α-cristobalite SiO2(101) with 4.9 single silanols per nm², reaction Y-O-H* + Sn(NMe2)4 → Y-O-Sn(NMe2)3* + HNMe2 (next cycle's ligand exchange; following O-H* + YCp3 → O-Y(C5H5)2* + CpH and then O-Y(C5H5)2* + H2O → O-Y(C5H5)(OH)* + CpH and then O-Y(C5H5)(OH)* + H2O → O-Y(OH)2* + CpH; the grafted Y is bonded to three O and one OH of the surface), 1.63 nm² cell
functional: HSE06-D3(BJ)//r2SCAN+rVV10
remark: r2SCAN+rVV10 missed its lab check on barriers; a barrierless path may exist; a surface group had already gained or lost an atom, unlike in the equation; the starting fragment isn't quite the equation's
activation energy Ea measured from the adsorbed state: 0.35 eV
barrier height measured from the separated reactants: -1.36 eV
reverse barrier height measured from the adsorbed product state: 1.13 eV
effective barrier with desorption included (largest climb from any state to a later one along the reaction path): 0.98 eV

clean Ge(111) 2×2 surface with Ge adatoms, reaction GeH3CH3(g) → GeH2CH3* + H* (dissociative adsorption; GeH2CH3 goes to the Ge rest atom and H to the Ge adatom) at an adatom and the nearest rest atom (bare Ge and bare Ge), slab model with a 1.66 nm² lateral cell
functional: r2SCAN+rVV10
remark: this method missed its lab check on barriers; a lower path may exist
Ea from the adsorbed state: 0.76 eV
ETS − E(separated reactants): 0.45 eV
reverse barrier: 1.56 eV
overall energy barrier (largest rise from any state to a later one): 0.76 eV

Si(100)-(2×1), with one F on each dimer atom, etch step Cl2(g) → Cl (on a further Si and a further Si) + Cl (on the site's own Si), with the surface's Si-Si parted (the first reaction of Cl2 near the Si-Si back bond of (*Si)2SiF2; once the site has reacted with 1 F2), 1.18 nm² cell
functional: r2SCAN+rVV10
remark: this method missed its lab check on barriers; a lower path may exist; another bond may react more easily
Ea (from the adsorbed state): 0.35 eV
energy of the transition state with respect to the infinitely separated reactants: 0.12 eV
reverse barrier: 1.50 eV
overall energy barrier (largest rise from any state to a later one): 0.35 eV

amorphous Si3N4 with 4.3 F and 4.3 NH per nm², etch step (*N)SiF3 + HF(g) + H2O(g) → *NH + H2O(g) + SiF4(g) (HF breaking the last Si-N back bond, with H2O as the proton's relay; once the site has reacted with 2 HF), at the Si that starts bonded to F at 1.57, F at 1.57, F at 1.58 and N at 1.68 Å, whose 1.68 Å bond breaks, 1.16 nm² cell
functional: r2SCAN+rVV10
remark: this method missed its lab check on barriers; a higher saddle may lie on the way; its edge-sharing tetrahedra may be unusually reactive; one patch of a glass that a learned potential made; one site of one small amorphous model; the reference surface relaxed to a lower form; the surface is metastable, as it has a lower form
Ea (from the adsorbed state): 1.02 eV
energy of the transition state with respect to the infinitely separated reactants: -0.18 eV
activation energy of the reverse reaction starting from the adsorbed products: 1.55 eV
effective barrier (largest energy rise from an earlier to a later state along the pathway, including desorption): 1.31 eV

bare α-Al2O3(0001), reaction SiH3* → SiH2* + H* (further dissociation; following SiH3(NiPr2) → SiH3* + NiPr2*; the grafted Si is bonded to one O of the surface), 1.37 nm² cell
functional: ωB97M-V//r2SCAN+rVV10
remark: not checked against measurements
forward activation energy: 0.36 eV
reverse barrier: 0.85 eV